DFT results

compound, space group, theory, permittivity at 633 nm (ε1), permittivity at 633 nm (ε2)
hexagonal Ni2SbTe2, "P6_3/mmc, no. 194", r²SCAN+rVV10, -2.0, 27